First-principles data

Q: What does hybrid DFT (HSE06) give for rock salt europium sulfide?
A: The theoretical lowest direct bandgap is 0.59 eV.

Q: What does r²SCAN+U give for Ni2GeO4 (Fd-3m)?
A: The mean Bader atomic volume of nickel is 8.3 Å³, the mean Bader atomic volume of germanium is 7.9 Å³ and the mean Bader atomic volume of oxygen is 11.4 Å³.

Task: estimate the r²SCAN+rVV10 result for BaMgBr4 (#88).
Answer: effective hole mass parallel to the ab plane 2.2 m_e and c-axis hole mass mh,c 42 m_e

Q: What does DFT (r2SCAN) give for Co3Ru (#139)?
A: The elastic stiffness constant C11 is 256 GPa, the elastic stiffness constant C12 is 171 GPa, the elastic stiffness constant C13 is 197 GPa, the elastic stiffness constant C33 is 274 GPa, the elastic stiffness constant C44 is 142 GPa and the elastic stiffness constant C66 is 140 GPa.

Q: What does DFT (r2SCAN) give for TaPt3 (#11)?
A: The bulk modulus B is 285 GPa.

Q: What does DFT (r2SCAN) give for BaPtSi (#14)?
A: The spectral width of the indefinite-permittivity range is 0.00 eV and the mean imaginary part of the interband dielectric function from 800 to 2500 nm is 24.

Task: estimate the r²SCAN + spin-orbit coupling result for CsPbAs (R3m).
Answer: spin splitting of the valence band 140 meV, CB spin splitting 340 meV and linear spin-splitting coefficient of the conduction band 2.2 eV Å

Q: What does DFT (r2SCAN) give for ScZrAu2Ga2 (P-6m2)?
A: The bulk modulus B is 121 GPa.

Task: estimate the r²SCAN + spin-orbit coupling result for At2Cl (#5).
Answer: r²SCAN energy gap with spin-orbit interaction 0.66 eV

Task: estimate the r²SCAN+rVV10 result for Y3MgIn3Te8 (#166).
Answer: average volume per atom 32 A^3/atom

Task: estimate the DFT (r2SCAN) result for Co4Ni15Ge (#123).
Answer: volume magnetization μ0M 0.97 T and spin polarization at the Fermi level -70 %

Task: estimate the r²SCAN+rVV10 result for C9H8N2O7 (#43).
Answer: n(N 2p) per atom summed over filled states 3.0 and centroid of the occupied N 2p PDOS (E_VBM = 0) -5.48 eV